DFT results

[B3LYP-D4/C-PCM with no outer waters] aqueous [Cr(H3SiO4)(H2O)5]²⁺ ion, octahedral, quartet, ligand bound by 1 O, protonated at O ×3; ligand, in any protonation state: silicate: bond length from Cr to the ligand's O = 1.878 Å, shortest bond length from Cr to water = 2.011 Å, longest bond length from Cr to water = 2.045 Å